DFT results

formula & space group & system & expt. & method & remark & result \\
\hline
Nb3B2 & P4/mbm & - & density 7.95 g/cm³ (tetragonal, theoretical density from lattice) & r²SCAN & - & ZPE-induced relative change in equilibrium volume 0.51 % of volume; V(300 K) 12.79 Å³/atom; crystal density (300 K) 7.80 g/cm^3; bulk modulus without zero-point or thermal effects 244 GPa; bulk modulus of elasticity at 0 K 240 GPa; bulk modulus of elasticity at 300 K 238 GPa \\
Lu2GeO5 & P2_1/c & - & - & r²SCAN & - & rms displacement of O along the a axis at 298 K 0.085 angstrom; r.m.s. amplitude of vibration of oxygen parallel to the b axis at 298 K 0.075 angstrom; root-mean-square displacement of oxygen along the c axis at 298 K 0.087 angstrom \\
Cu3Ti-type SnCu3 & - & - & - & r²SCAN & - & square root of the per-axis mean-square displacement (MSD) of Cu at 298 K 0.103 angstrom; square root of the per-axis mean-square displacement (MSD) of Sn at 298 K 0.085 angstrom \\
InSb2S4Cl & C2/m & - & - & r2SCAN+rVV10 and r2SCAN & - & electron Fröhlich coupling constant 1.33; conduction-band polaron binding energy 34 meV; electron polaron effective mass 0.48 mₑ; Frohlich coupling strength for holes 2.02; hole-polaron binding energy Eb 52 meV; m_pol (holes) 1.3 mₑ \\
Mg2SiO4 & Cmc21 & - & - & r²SCAN & signs depend on the cell's orientation & electro-optic coefficient r23 1.81 pm/V; electro-optic coefficient r13 1.11 pm/V; electro-optic coefficient r51 0.40 pm/V; electro-optic coefficient r42 0.26 pm/V; electro-optic coefficient r33 -0.12 pm/V \\
SnTiO4 & I-4m2 & - & - & r²SCAN & signs depend on the cell's orientation & electronic EO coefficient r51^el 1.58 pm/V; electronic EO coefficient r13^el 1.50 pm/V \\
LaO(NO3) & Pcca & - & - & r2SCAN+rVV10 & - & square root of the per-axis mean-square displacement (MSD) of La at 298 K 0.080 angstrom; square root of the per-axis mean-square displacement (MSD) of N at 298 K 0.111 angstrom; square root of the per-axis mean-square displacement (MSD) of O at 298 K 0.135 angstrom \\
InAgF4 & P2_1/c & conduction electrons & - & r2SCAN with spin–orbit coupling & - & 300 K Seebeck coefficient when doped to 1e+18 carriers per cubic centimeter -397 uV/K; 300 K Seebeck coefficient when doped to 1e+19 carriers per cubic centimeter -207 uV/K; 300 K Seebeck coefficient when doped to 1e+20 carriers per cubic centimeter -65 uV/K \\